DFT results

With SevenNet-l3i5 (machine-learned potential), we obtain for ordered Sn0.2Si0.8C (space group P3m1) a lowest zone-center optical phonon frequency (negative if imaginary) of 96.60 cm⁻¹.